Computed values

Calculations on the gas-phase reaction PCl2(OSiMe3) → PCl2 + OSiMe3 with a collision-limit estimate on PBE0-D3(BJ) (remark: not checked against measurements) yield a maximum possible log10 k∞ at 200 °C, k∞ in s⁻¹ of -25.7, a maximum possible log10 k∞ at 300 °C, k∞ in s⁻¹ of -17.8 and a maximum possible log10 k∞ at 400 °C, k∞ in s⁻¹ of -12.2.
Calculations on Sn_Si in elemental silicon (neutral point defects, number density 1·10²⁰ cm⁻³) with r2SCAN + T-matrix and Boltzmann transport (remark: this method missed its lab check) yield an average phonon-defect scattering rate at 1 THz of 0.36 ns⁻¹, an average phonon-defect scattering rate at 1.5 THz of 2.8 ns⁻¹, an average phonon-defect scattering rate at 2 THz of 21 ns⁻¹, an average phonon-defect scattering rate at 3 THz of 240 ns⁻¹, an average phonon-defect scattering rate at 4 THz of 84 ns⁻¹ and an average phonon-defect scattering rate at 6 THz of 74 ns⁻¹.
With HSE06-D3(BJ)//r2SCAN+rVV10, we obtain for the reaction Sr* + F* + CH4(g) → Sr(CH3)* + HF(g) at a top Sr atom (originally bonded to 7 F) on SrF2(111) (1.29 nm² cell) (remark: not checked against measurements) a reaction energy of the ligand's uptake of 3.06 eV.
With HSE06 on r2SCAN+rVV10 geometries, we obtain for Sc in place of Hf at the 180° domain wall on (010) in polar orthorhombic (Pca21) HfO2 (with the tetragonal pattern reversed and the polar layers in register, which is locally Pbca, charge -1, defect at (0, 0, 0) of the non-polar parent's cell, one defect per 53 Å² of wall) (remark: not checked against measurements; uncorrected for its images' field, which can attract the wall) an energy of attraction between the defect and the domain wall (negative if they repel) of 0.021 eV and an absolute energy difference between the two domains of 0.000 eV.
Calculations on the reaction O-H* + Ru(acac)2(CO)2 → O-Ru(acac)(CO)2* + Hacac (Ru(acac)2(CO)2 = bis(acetylacetonato)dicarbonylruthenium) at a full inhibitor layer of (dimethylamino)trimethylsilane (bound by SiMe3(NMe2) + H* → SiC3H9* + C2H7N; 2.8 per nm²), less one molecule per cell, on non-crystalline SiO2 with 4.1 surface OH groups per square nanometer (supercell area of 1.45 nm²) with r2SCAN+rVV10 (remark: not checked against measurements; one patch of a glass that a learned potential made; the slab has a lower form) yield an energy change of reaction from isolated reactants to adsorbed products of -0.08 eV and a ΔE_rxn (separated reactants → separated products) of 0.84 eV.
With r2SCAN ΔSCF on r2SCAN+rVV10 geometries, we obtain for a C atom (bonded to O and 2 C) of intact adsorbed acetone on Ru(0001), with a quarter layer of O in hcp hollows (2×2) (coverage 0.99 per nm²) (remark: not checked against measurements) a core-level C 1s binding-energy shift (relative to C bonded to O and 2 C in gaseous acetone, after adding the adsorbate-free surface's work function) of -2.60 eV, an initial-state part of the C 1s shift (relative to C bonded to O and 2 C in gaseous acetone, after adding the adsorbate-free surface's work function) of 1.96 eV and a final-state (screening) part of the C 1s shift (relative to C bonded to O and 2 C in gaseous acetone, after adding the adsorbate-free surface's work function) of -4.56 eV.
With PBEsol on r2SCAN+rVV10 geometries, we obtain for perovskite SrTiO3 with 1 substitutional Y_Ti and 1 interstitial H in 8 formula units (lowest-energy config. found, stress = 0, SG P1, pseudocubic a ≤ b ≤ c) (remark: not checked against measurements) a ⟨Z*aa⟩ of Sr of 2.48 e, a mean strontium dynamical effective charge along the b axis of 2.53 e, a mean Born effective charge Z*cc of Sr of 2.62 e, a ⟨Z*aa⟩ of Ti of 6.39 e, a mean titanium dynamical effective charge along the b axis of 6.02 e and a mean Born effective charge Z*cc of Ti of 5.61 e.
Calculations on gaseous MgH(iPr) (name: hydrido(isopropyl)magnesium) with ωB97X-D3(BJ) yield a Hirshfeld charge q(Mg) of 0.59 e, a Hirshfeld charge of the monatomic H ligand on the Mg center of -0.26 e and a Hirshfeld charge q(iPr) of -0.33 e.
With HISS, we obtain for the O-site F dopant in a-InGaZnO4 (3 K/ps quench) (EF at the CBM, chemical potentials referenced to ½F2 and ½O2) (remark: a learned potential made the glass; not checked against measurements; some sites trap no further electrons; some of its traps are shallow in r2SCAN, and may ionise in a larger cell) a standard deviation of the formation energy over sites, charge state -1 of 0.57 eV.
Calculations on the gas-phase ligand exchange ZnCl2 + Zn(C2H5)2 → Zn(C2H5)Cl + Zn(C2H5)Cl with PW6B95-D3(BJ)//ωB97X-D3(BJ) (remark: not checked against measurements) yield a ΔHr(T = 298 K) of -38.8 kJ mol⁻¹.
With DD-PBE0 on r2SCAN geometries, we obtain for Ni_i in amorphous Al2O3 (electron chemical potential at midgap) (remark: not checked against measurements; a learned potential made the glass; this method may prefer other sites) a stable charge state q of 2 e.
With HSE06, we obtain for a Si atom (bonded to 3 C at 1.81 to 1.83 Å; 0.0 Å from the defect's centre; 1.0 Å into the 4H-SiC from the interface at the Si face (0001) of 4H-SiC) at a Si dangling bond (backed by three C) (charge +1; 1.0 Å into the 4H-SiC from the interface at the Si face (0001) of 4H-SiC) in a stack of SiO2 on 4H-SiC(0001) and (000-1) (model 3) (remark: one small model of the interface) a q_IAO(Si) in the ground state of 1.17 e.
With LDA, we obtain for the antipolar Pbca phase of Hf0.5Zr0.5O2 with Ga substituted on 6.25% of the cation sites and 1.56% of the O sites vacant for charge compensation (epitaxial constraint: polar phase (111), biaxial strain 0%, orientation of lowest energy for this phase, 1 SQS, Hf15Zr15Ga2O63) (remark: not checked against measurements) a shortest lattice parameter of the pseudocubic cell of 4.955 Å, an intermediate axis length of the pseudocubic unit cell of 5.020 Å and a largest pseudocubic lattice parameter of 5.175 Å.
With PBE0-D3(BJ), we obtain for the gas-phase reaction Pd(CO)2 → Pd(CO) + CO (remark: not checked against measurements) a BDE at 298 K of 145.9 kJ mol⁻¹ and a ΔS of reaction at T = 298 K and p = 1 bar of 132 J/(mol K).
Calculations on intact adsorbed trisilylamine on bare Mo(110) (coverage 0.89 per nm²) with r2SCAN on r2SCAN+rVV10 geometries (remark: partly dissociated, with a bond stretched by over 18%; at best metastable, as a reacted form is lower) yield a work function after adsorption of 4.50 eV.
Calculations on Cd_Si in zincblende Si0.5Ge0.5 (ordered-alloy cell, N↑ − N↓ equivalent to 1 μB with defect charge -1 and 0 μB with defect charge -2) with HSE06 (remark: such values missed their lab check) yield an emission FWHM at 0 K for electron capture in charge state -1 of 0.13 eV and a photoluminescence linewidth at 0 K for recombination of a valence-band hole with the defect in charge state -2 of 0.07 eV.